Computed values

## bare TiN(100), MoF6 adsorbed on a full inhibitor layer of butanethiol (bound by BuSH → C4H9S* + ½ H2; 5.6 per nm²), less one molecule per cell,, 1.78 nm² cell
r2SCAN+rVV10 results
remark: it binds more strongly between the inhibitors; the adsorbed precursor is ionized, so this holds only at about one per cell; the reference layer relaxed to a lower form
shortest distance from the molecule's F to an inhibitor's H: 2.35 Å
height of the precursor's Mo above the undisturbed layer's top heavy atom: 1.3 Å
net Bader charge of the adsorbed molecule: -0.61 e